DFT results

ωB97M-V//ωB97X-D3(BJ) gives the gas-phase dissociative ionization e⁻ + HfMeF → HfF⁺ + CH3 + 2 e⁻ (remark: not checked against measurements; the spin-orbit correction may lower a closed shell slightly too much; spin-contaminated) a thermochemical onset at 0 K of 10.06 eV.
CCSD(T)//ωB97X-D3(BJ) predicts that the gas-phase ion-pair formation e⁻ + NHSiMe3 → SiMe3⁺ + NH⁻ + e⁻ (parent molecule: trimethylsilylaminyl radical) (remark: not checked against measurements) has a thermochemical onset at 0 K of 9.84 eV.
ωB97M-V//ωB97X-D3(BJ) gives the gas-phase dissociative ionization e⁻ + SnBr3I → SnBr2I + Br⁺ + 2 e⁻ (remark: not checked against measurements) a thermochemical onset at 0 K of 14.56 eV.
r2SCAN-D4//ωB97X-D3(BJ) gives the gas-phase dissociative ionization e⁻ + GeCl2(CO) → GeCl2 + CO⁺ + 2 e⁻ (remark: not checked against measurements) a thermochemical onset at 0 K of 13.97 eV.
CCSD(T)//ωB97X-D3(BJ) predicts that the gas-phase dissociative electron attachment e⁻ + SnH2Br2 → SnHBr2 + H⁻ (remark: not checked against measurements) has a thermochemical onset at 0 K of 2.29 eV.
r2SCAN-D4//ωB97X-D3(BJ) gives the gas-phase ion-pair formation e⁻ + Ir(CO)(NO) → Ir(NO)⁻ + CO⁺ + e⁻ (remark: not checked against measurements) a thermochemical onset at 0 K of 15.21 eV.
CCSD(T)//ωB97X-D3(BJ) gives electron-impact cracking of CrO₂Cl gas to CrOCl⁺ + O + 2e⁻ (remark: not checked against measurements; some of this molecule's thresholds have a large triples correction; spin-contaminated; a ground state's spin is unsure) a thermochemical onset at 0 K of 13.93 eV.
PBE0-D3(BJ)//ωB97X-D3(BJ) predicts that the dissociative attachment process e + CCl₂Br → Cl⁻ + CClBr in the gas phase (remark: not checked against measurements) has a thermochemical onset at 0 K of -0.38 eV.